Simulation summary

Formula	Symmetry	Functional	Result
Ba₂LaCu₅S₆	No. 12	r²SCAN+SOC	spin-splitting energy ΔE (VB) 0.00 meV; linear-in-k valence-band spin-splitting parameter 0.00 eV Å; magnitude of the conduction-band spin splitting 0.00 meV; spin-splitting strength α in the conduction band 0.00 eV Å
As₅Te₇I	No. 8	r²SCAN+SOC	spin-splitting energy ΔE (VB) 24 meV; magnitude of the conduction-band spin splitting 12 meV
Li₃LaSe₃	No. 148	r²SCAN+SOC	spin-splitting energy ΔE (VB) 0.00 meV; linear-in-k valence-band spin-splitting parameter 0.00 eV Å; magnitude of the conduction-band spin splitting 0.00 meV; spin-splitting strength α in the conduction band 0.00 eV Å
C3H5CdCl3N2	C2/c	r²SCAN+SOC	spin-splitting energy ΔE (VB) 0.00 meV; linear-in-k valence-band spin-splitting parameter 0.00 eV Å; magnitude of the conduction-band spin splitting 0.00 meV; spin-splitting strength α in the conduction band 0.00 eV Å
C₁₅H₁₁BrO	No. 2	r²SCAN+SOC	spin-splitting energy ΔE (VB) 0.00 meV; linear-in-k valence-band spin-splitting parameter 0.00 eV Å; magnitude of the conduction-band spin splitting 0.00 meV; spin-splitting strength α in the conduction band 0.00 eV Å
RhBr₃	No. 12	r²SCAN+SOC	spin-splitting energy ΔE (VB) 0.00 meV; linear-in-k valence-band spin-splitting parameter 0.00 eV Å; magnitude of the conduction-band spin splitting 0.00 meV; spin-splitting strength α in the conduction band 0.00 eV Å
(NH₄)₂MoS₄	No. 62	r²SCAN+SOC	spin-splitting energy ΔE (VB) 0.00 meV; linear-in-k valence-band spin-splitting parameter 0.00 eV Å; magnitude of the conduction-band spin splitting 0.00 meV; spin-splitting strength α in the conduction band 0.00 eV Å
C₁₄H₁₁CsO₄	No. 15	r²SCAN+SOC	spin-splitting energy ΔE (VB) 0.00 meV; linear-in-k valence-band spin-splitting parameter 0.00 eV Å; magnitude of the conduction-band spin splitting 0.00 meV; spin-splitting strength α in the conduction band 0.00 eV Å
CsAtF2	R-3m	r²SCAN+SOC	spin-splitting energy ΔE (VB) 0.00 meV; linear-in-k valence-band spin-splitting parameter 0.00 eV Å; magnitude of the conduction-band spin splitting 0.00 meV; spin-splitting strength α in the conduction band 0.00 eV Å
SrGe₂O₅	No. 15	r²SCAN+SOC	spin-splitting energy ΔE (VB) 0.00 meV; linear-in-k valence-band spin-splitting parameter 0.00 eV Å; magnitude of the conduction-band spin splitting 0.00 meV; spin-splitting strength α in the conduction band 0.00 eV Å
LiCa2NpN4	I4/mmm	r²SCAN+SOC	spin-splitting energy ΔE (VB) 0.00 meV; linear-in-k valence-band spin-splitting parameter 0.00 eV Å; magnitude of the conduction-band spin splitting 0.00 meV; spin-splitting strength α in the conduction band 0.00 eV Å
Rb2AgAlSb2	Ibam	r²SCAN+SOC	spin-splitting energy ΔE (VB) 0.00 meV; linear-in-k valence-band spin-splitting parameter 0.00 eV Å; magnitude of the conduction-band spin splitting 0.00 meV; spin-splitting strength α in the conduction band 0.00 eV Å